First-principles data

At the DD-PBE0 on HSE06 geometries level, antisite gallium on the nitrogen sublattice in hexagonal gallium(III) nitride (charge +3, spin 1/2, about Cs symmetry, nucleus: Ga with 3 N at 1.89 Å, 3.38 Å from the atom with the most spin) (remark: this charge is never the stable one; the isotropic part lacks core polarization) shows a Fermi contact term for ⁶⁹Ga of 32.4 MHz and a ⁶⁹Ga anisotropic hyperfine parameter b (A∥ = a + 2b) of 6.57 MHz.